Calculated properties

| formula | space group | lab value | method | result |
|---|---|---|---|---|
| Li14Mg4Cd2ZnSi7Te28 | I-4 | - | r2SCAN meta-GGA | bulk modulus K 28 GPa |
| niobium oxide phosphate (NbO(PO4)) | Pna21 | - | r2SCAN meta-GGA | magnetic moment per atom 0.00 μB per atom |
| pyrite-type manganese ditelluride | Pa-3 | formation enthalpy = -30 kcal/mol (298 K) | r2SCAN+rVV10 | formation enthalpy -0.41 eV/atom |
| NaCl-type magnesium telluride | - | - | r2SCAN+rVV10 | bulk modulus K 52 GPa |